DFT results

MgCr5Se8 [F-43m] / DFT-PBEsol / near-Fermi-level density of states (DOS, window half-width ≈ 0.4 eV): 0.304 states/eV per atom / near-EF spin polarization: 97.84 % / maximum spin magnetic moment on a single atom: 3.478 μ_B